First-principles data

compound; space group; method; width of hyperbolic range [eV]; mean interband ε2 from 800 to 2500 nm
CaY3Pt4; I4/mmm; r2SCAN; 0.00; 7.5
ZrPd; Cmcm; r2SCAN; 0.00; 43
Sn2Ag5Ba; Immm; r2SCAN; 0.00; 25
MoWLa2C3; Cm; r2SCAN; 0.00; 33
Sc4AgAu3; R-3m; r2SCAN; 0.00; 23
PtRuSc2; P4/mmm; r2SCAN; 0.00; 41
PtIr2Mg3Y2La; Amm2; r2SCAN; 0.00; 42
ZnPt2RhSc4; R-3m; r2SCAN; 0.00; 35